DFT results

cubic YScAuAg (F-43m) was studied in PET-MAD-S 1.6 (machine-learned potential), where its frequency of the lowest Γ-point optical mode (negative values denote imaginary frequencies) equals 55.55 cm-1.
tetragonal Ni2Si3 (P-4c2) was studied in MACE-MPA-0 (machine-learned potential), where its formation energy from the elements equals -0.20 eV/atom.